Compound & Case & Theory & Remark & Result \\
\hline
gas-phase reaction Ag(iPr-amd) → Ag + iPr-amd & iPr-amd: N,N'-diisopropylacetamidinato & CCSD(T)//PBE0-D3(BJ) & not checked against measurements & bond dissociation enthalpy at 298 K 206.7 kJ mol⁻¹ \\
gas-phase reaction ZrF4(py) → ZrF4 + pyridine & py: pyridine & ωB97M(2)//PBE0-D3(BJ) & not checked against measurements & bond dissociation enthalpy at 298 K 104.0 kJ mol⁻¹ \\
gas-phase reaction HfCp2Br2 → HfCp2Br + Br & - & ωB97M(2)//PBE0-D3(BJ) & not checked against measurements & bond dissociation enthalpy at 298 K 387.8 kJ mol⁻¹ \\
gas-phase reaction Al(NMe2)2 → Al(NMe2) + NMe2 & - & ωB97M-V//PBE0-D3(BJ) & not checked against measurements & bond dissociation enthalpy at 298 K 178.1 kJ mol⁻¹; Gibbs free energy of reaction at 298 K and 1 bar 127 kJ mol⁻¹; Gibbs free energy of reaction at 500 K and 1 bar 92 kJ mol⁻¹; Gibbs free energy of reaction at 700 K and 1 bar 57 kJ mol⁻¹ \\
the gas-phase reaction In(SiCl3)Cl2 → InCl2 + SiCl3 & - & r²SCAN-D4//PBE0-D3(BJ) & not checked against measurements & bond dissociation enthalpy at 298 K 220.0 kJ mol⁻¹ \\
the gas-phase reaction PdCl2(PMe3)2 → PdCl2(PMe3) + PMe3 & - & PBE0-D3(BJ) & not checked against measurements & bond dissociation enthalpy at 298 K 177.0 kJ mol⁻¹; entropy change of the reaction at 298 K and 1 bar 178 J/(mol K) \\
the gas-phase reaction Ta(SiMe3)Cl4 → TaCl4 + SiMe3 & - & PBE0-D3(BJ) & not checked against measurements & bond dissociation enthalpy at 298 K 194.4 kJ mol⁻¹; entropy change of the reaction at 298 K and 1 bar 181 J/(mol K) \\
the gas-phase reaction PCl2I → PCl2 + I & - & ωB97M-V//PBE0-D3(BJ) & - & bond dissociation enthalpy at 298 K 177.8 kJ mol⁻¹; Gibbs free energy of reaction at 298 K and 1 bar 140 kJ mol⁻¹; Gibbs free energy of reaction at 500 K and 1 bar 114 kJ mol⁻¹; Gibbs free energy of reaction at 700 K and 1 bar 89 kJ mol⁻¹ \\
gas-phase reaction Zr(OMe)3(SMe) → Zr(OMe)3 + SMe & - & ωB97M-V//PBE0-D3(BJ) & not checked against measurements & bond dissociation enthalpy at 298 K 350.2 kJ mol⁻¹; Gibbs free energy of reaction at 298 K and 1 bar 300 kJ mol⁻¹; Gibbs free energy of reaction at 500 K and 1 bar 262 kJ mol⁻¹; Gibbs free energy of reaction at 700 K and 1 bar 223 kJ mol⁻¹ \\
the gas-phase reaction Ir(C5Me5)(cod) → Ir(C5Me5) + cod & cod: 1,5-cyclooctadiene & PBE0-D3(BJ) & not checked against measurements & bond dissociation enthalpy at 298 K 498.2 kJ mol⁻¹; entropy change of the reaction at 298 K and 1 bar 241 J/(mol K) \\
gas-phase reaction Zr(NMe2)3(SMe) → Zr(NMe2)3 + SMe & - & CCSD(T)//PBE0-D3(BJ) & not checked against measurements & bond dissociation enthalpy at 298 K 371.3 kJ mol⁻¹ \\
gas-phase reaction GaCpCl2 → GaCl2 + Cp & - & r²SCAN-D4//PBE0-D3(BJ) & not checked against measurements & bond dissociation enthalpy at 298 K 246.0 kJ mol⁻¹ \\